Formula, Symmetry, Method, Result, expt.
delafossite copper scandium oxide, "R3̄m, rhombohedral", DFT (r2SCAN), mass per unit volume 4.59 g/cm^3; energy above the convex hull of competing phases 12 meV/atom; atomization energy per atom 5.99 eV per atom, -
rock-salt lead selenide, -, r²SCAN+rVV10, mass per unit volume 8.21 g/cm^3; energy above the convex hull of competing phases -358 meV/atom; atomization energy per atom 3.57 eV per atom, "density 8.15 g/cm³ (300 K), cohesive energy 523 kJ/mol (heats of formation)"
Pt₂Au, "P3̄m1, trigonal", DFT (r2SCAN), mass per unit volume 20.36 g/cm^3; energy above the convex hull of competing phases 38 meV/atom; atomization energy per atom 4.89 eV per atom; DOS at the Fermi level 1.17 per eV per atom, -
Y2Sc2Tl2O, I4/mmm, hybrid DFT (HSE06), mass per unit volume 7.38 g/cm^3; energy above the convex hull of competing phases -38 meV/atom, -
CsCu₄Se₃, "P4/mmm, tetragonal", DFT (r2SCAN), mass per unit volume 6.16 g/cm^3; energy above the convex hull of competing phases 19 meV/atom; atomization energy per atom 3.44 eV per atom; DOS at the Fermi level 0.44 per eV per atom, -
GaGe₂Bi, "I4̄2d, tetragonal", r²SCAN+rVV10, mass per unit volume 6.49 g/cm^3; energy above the convex hull of competing phases 108 meV/atom; atomization energy per atom 3.32 eV per atom; DOS at the Fermi level 0.07 per eV per atom, -
Ti₅NbC₃, "C2/m, monoclinic", DFT (PBEsol), mass per unit volume 5.18 g/cm^3; energy above the convex hull of competing phases 42 meV/atom; DOS at the Fermi level 0.67 per eV per atom, -
TcAl₂, "Fddd, orthorhombic", DFT (r2SCAN), mass per unit volume 5.87 g/cm^3; energy above the convex hull of competing phases 47 meV/atom; atomization energy per atom 4.96 eV per atom; DOS at the Fermi level 0.55 per eV per atom, -
Na₅Mg₃Sb₂O₁₀, "P1, triclinic", r²SCAN+U, mass per unit volume 4.31 g/cm^3; energy above the convex hull of competing phases 95 meV/atom, -
wurtzite ZnTe, P63mc, r²SCAN+rVV10, mass per unit volume 5.68 g/cm^3; energy above the convex hull of competing phases 6 meV/atom; atomization energy per atom 2.60 eV per atom, "ZnTe (ZnS type, F-43m): cohesive energy 109 kcal/mol (atomization enthalpy at 298 K, thermochemical cycle); ZnTe (sphalerite type, F-43m): density 5.641 g/cm³ (298 K, X-ray diffraction)"
CaHgSn, "P6₃mc, hexagonal", r²SCAN+rVV10, mass per unit volume 7.70 g/cm^3; energy above the convex hull of competing phases -49 meV/atom; atomization energy per atom 2.75 eV per atom; DOS at the Fermi level 0.11 per eV per atom, -
KLi2P, Pmmn, r²SCAN+rVV10, mass per unit volume 1.63 g/cm^3; energy above the convex hull of competing phases -12 meV/atom; atomization energy per atom 2.59 eV per atom, -
HfNb₂Mo, "Fm3̄m, cubic", DFT (r2SCAN), mass per unit volume 10.60 g/cm^3; energy above the convex hull of competing phases 132 meV/atom; atomization energy per atom 6.16 eV per atom; DOS at the Fermi level 1.43 per eV per atom, -
NbO(AsO₄), "P4/n, tetragonal", r²SCAN+rVV10, mass per unit volume 4.79 g/cm^3; energy above the convex hull of competing phases -53 meV/atom; atomization energy per atom 5.60 eV per atom, -
HoMgIn, "P6̄2m, hexagonal", DFT (r2SCAN), mass per unit volume 6.75 g/cm^3; energy above the convex hull of competing phases -96 meV/atom; DOS at the Fermi level 0.13 per eV per atom, -
Zr₅CuPb₃, "P6₃/mcm, hexagonal", DFT (r2SCAN), mass per unit volume 9.63 g/cm^3; energy above the convex hull of competing phases -44 meV/atom; atomization energy per atom 4.92 eV per atom; DOS at the Fermi level 0.68 per eV per atom, -